Calculated properties

Q: What does PBEsol on HSE06 geometries give for the (Ge_Si + Cr_i) complex in diamond cubic Si (charge +1, spin 5/2, about C2v symmetry, nucleus: Cr with 9 Si at 2.47 to 2.76 Å and 1 Ge at 2.78 Å, part of the defect and with the most spin)?
A: The net spin on the atom (in its Voronoi cell) is 3.317 electrons.

Task: estimate the PBEsol on HSE06 geometries result for Pt_Si in β-Si3N4 (charge +1, spin 1/2, about Cs symmetry, nucleus: Si with 4 N at 1.72 to 1.73 Å, 3.15 Å from the atom with the most spin, mean of 2 alike).
Answer: net spin on the atom (in its Voronoi cell) 0.008 electrons

Task: estimate the r2SCAN on HSE06 geometries result for F on C's site next to a vacancy of Si in 4H-SiC (space group P63mc) (4H polytype, charge -2, spin 1/2, on the hexagonal site of Si and the quasi-cubic site of C, about C1 symmetry, nucleus: C with 3 Si at 1.83 to 1.84 Å, with the most spin).
Answer: net spin on the atom (in its Voronoi cell) 0.669 electrons

Q: What does PBEsol on HSE06 geometries give for the (Mg_Si + N_O) complex in α-quartz SiO2 (space group P3221) (charge +2, spin 1/2, about C1 symmetry, nucleus: Si with 4 O at 1.60 to 1.69 Å, 2.65 Å from the atom with the most spin)?
A: The net spin on the atom (in its Voronoi cell) is 0.026 electrons.

Q: What does DD-PBE0 on HSE06 geometries give for Co_Hf in monoclinic HfO2 (space group P21/c) (charge -1, spin 2, about C1 symmetry, nucleus: Hf with 7 O at 2.04 to 2.26 Å, 3.81 Å from the atom with the most spin)?
A: The net spin on the atom (in its Voronoi cell) is 0.008 electrons.